Calculated properties

With PBEsol, we obtain for CoCuAl (Imma) (remark: doubtful) a maximum atom-resolved spin moment of 1.240 μ_B. Calculations on VSn3SSe7 (P3m1) with HSE06+D3(BJ) yield a maximum atom-resolved spin moment of 1.344 μ_B. With SCAN, we obtain for TiCoBi (F-43m) (on the lattice of TiCoSb) a maximum atom-resolved spin moment of 0.000 μ_B. With HSE06, we obtain for Sr3RuFe2S9 (P-3m1) (remark: doubtful) a maximum atom-resolved spin moment of 3.664 μ_B. With HSE06, we obtain for La2FeNiO6 (R-3) (remark: doubtful: the run may have ended in a false, metastable or unconverged electronic or spin state) a maximum atom-resolved spin moment of 2.239 μ_B. With PBEsol+SOC, we obtain for GdKSe2 (R-3m) (using the GdTlSe2 cell parameters) a maximum atom-resolved spin moment of 6.733 μ_B and a max. abs. orbital moment on a single atom of 0.043 μ_B. Calculations on SrFeRuO6 (P312) with r2SCAN yield a maximum atom-resolved spin moment of 2.547 μ_B. Calculations on Tl2LiMnH6 (P-3m1) (using the Cs2LiMnH6 cell parameters) with HSE06 yield a maximum atom-resolved spin moment of 1.769 μ_B. With PBEsol, we obtain for Mn5Pb2Al (I4/mmm) (remark: doubtful) a maximum atom-resolved spin moment of 2.857 μ_B. With HSE06, we obtain for BaMnOsO6 (P-31c) a maximum atom-resolved spin moment of 2.896 μ_B. Calculations on CuSnGeO5 (C2/c) (using the CdSnGeO5 cell parameters) with HSE06 yield a maximum atom-resolved spin moment of 0.762 μ_B. With PBEsol, we obtain for Mn4SnSb3 (P-6m2) (↑↑↓ spin order) a maximum atom-resolved spin moment of 2.696 μ_B, a density of electronic states g(E) within roughly 0.4 eV on either side of the Fermi level of 0.868 states/eV per atom and a spin polarization near E_F of -1.62 %. Calculations on MnZn2WO6 (P1) (↑↑↓ spin order) with r2SCAN yield a maximum atom-resolved spin moment of 4.388 μ_B and a relative total energy (ferromagnetic start = 0) of -10.57 meV per Mn atom. Calculations on C12H10CuN12 (P-1) with LDA yield a maximum atom-resolved spin moment of 0.553 μ_B. Calculations on Cr3FeS4 (I-42m) with HISS yield a maximum atom-resolved spin moment of 3.489 μ_B. Calculations on NbCoSe2 (P-4m2) (+3.6% biaxial strain in the (001) plane) with HSEsol yield a maximum atom-resolved spin moment of 1.901 μ_B. With r2SCAN, we obtain for VAlO3 (P6_3/mmc) (AFM ↑↓↑↓) a maximum atom-resolved spin moment of 1.868 μ_B and a relative energy (FM start = 0) of 0.405 meV per V atom. Calculations on IrF4 (Fdd2) with PBEsol (remark: doubtful: differences from other cells or methods may come from unequal k-meshes, smearings or other settings) yield a maximum atom-resolved spin moment of 0.440 μ_B. With HSE06, we obtain for NiCr2SnO6 (R3) a maximum atom-resolved spin moment of 2.905 μ_B. Calculations on ScNiO3 (Pnma) with HSE06 yield a maximum atom-resolved spin moment of 1.009 μ_B. Calculations on CsMnCl3 (Pm-3m) (ε_biax = -1.5% in the (001) plane) with LDA yield a maximum atom-resolved spin moment of 4.381 μ_B. Calculations on BaCuCrF6 (C2) with PBEsol yield a maximum atom-resolved spin moment of 2.728 μ_B and a median ħω of optical transitions of 7.853 eV. Calculations on GdLiS2 (R-3m) with r2SCAN yield a maximum atom-resolved spin moment of 6.766 μ_B. Calculations on PbCrS2 (P4/nmm) with HSE06 yield a maximum atom-resolved spin moment of 3.548 μ_B.